First-principles data

Crystal; Space group; System; Method; V/N [Å^3/atom]
Mg₂PbCl₆; P3̄1m, No. 162; under biaxial strain of -1.5% in the (0001) plane; PBEsol; 24.4
TiCo₂Ni; I4̄m2, No. 119; -; SevenNet-0 (machine-learned potential); 11.6